First-principles data

hexagonal lanthanum iridium silicide (LaIr₃Si₂) in P6/mmm (-3% biaxial strain in the (0001) plane) was studied in r2SCAN meta-GGA (remark: doubtful), where its density of states within about 0.2 eV of the Fermi level equals 0.336 states/eV per atom.
B2 FeCo was studied in AM05, where its density of states within about 0.2 eV of the Fermi level equals 0.828 states/eV per atom, its mean Fermi velocity equals 3.556 10⁵ m/s, its spin polarisation near the Fermi level equals -61.29 % and its largest spin moment on one atom equals 2.719 μB. Experimentally, FeCo (Pm-3m) has an ordered moment of 2.9 μB (for Fe, ordered alloy, neutron diffraction and magnetometer).